Computed values

Calculations on Ba3MgTe2S3 [P63/m] with r²SCAN+rVV10 yield a shear modulus of 8 GPa and a Young's modulus of 23 GPa.